Calculated properties

CoNi4 in I4/m, no. 87; SevenNet-l3i5 (machine-learned potential); bulk modulus K: 222 GPa
Cd2HgS2Se2Zn in R3m, no. 160, m/n superlattice, m = 1, n = 1; PET-OMAD-S (machine-learned potential); bulk modulus K: 58 GPa
Co2MoRu4W in P-6m2, no. 187, m/n superlattice, m = 1, n = 1; revPBE; enthalpy of formation: 0.14 eV atom⁻¹
BiSbSe2Te, 2D slab, 2L, parallel, top-layer Se over bottom-layer Te; PBE0@PBE; calculated energy band gap: 1.46 eV
CdI2, 2D slab, 2L, θ = 180°, I atop I; MACE-MPA-0+D3(BJ) (machine-learned potential); interlayer binding energy of the bilayer: 0.126 J m-2
Se2Ti, 2D slab, bilayer, 0° twist, Se over deeper-lying Se; PBE+D3(BJ); E_vac − E_F: 5.35 eV
AlInO3 in P63/mmc, no. 194; AM05 (remark: doubtful: it includes the strain energy of another functional's geometry); enthalpy of formation: -2.25 eV atom⁻¹
GaS, 2D slab; DFT (LDA); CBM depth below vacuum: 4.01 eV
CdCl2, sheet, two layers, parallel, Cl over Cl; PBE+D3(BJ); interlayer binding energy of the bilayer: 0.120 J m-2
Au3Ir2 in Immm, no. 71; MACE-MPA-0 (machine-learned potential); average volume per atom: 16.4 Å^3/atom
GePbSiSn in P-4m2, no. 115, m/n superlattice, m = 4, n = 4; DFT-PBE; calculated energy band gap: 0.00 eV
Hg4SSe2Te in P3m1, no. 156, m/n superlattice, m = 1, n = 1; DFT-PBE (remark: doubtful); modulus of rigidity (Hill average): 11.42 GPa; Young's modulus (Voigt–Reuss–Hill average): 31.30 GPa; C11: 54.85 GPa; C12: 37.40 GPa; C13: 27.11 GPa; C33: 70.42 GPa
MoTe2, 2D slab, 2L, parallel, top-layer Te over bottom-layer Mo; HSE06@PBE (remark: doubtful: the step to a band edge, which was taken from another method's bands, may not hold here); CBM depth below vacuum: 3.52 eV
B4CoFePdPt in P1, no. 1, m/n superlattice, m = 2, n = 2; SevenNet-0 (machine-learned potential) (remark: doubtful: it relaxed to a cell whose proportions differ from the given one's by over 8%); modulus of rigidity (Hill average): 33.81 GPa; Young's modulus (Voigt–Reuss–Hill average): 96.26 GPa
GaInSe2 in Pmn21, no. 31; DFT-PBE (remark: doubtful: it includes the strain energy of another functional's geometry); enthalpy of formation: -0.45 eV atom⁻¹
K2PtSe2 in Immm, no. 71; DFT (LDA) (remark: doubtful); m_h* (harmonic average over directions): 1.531 m0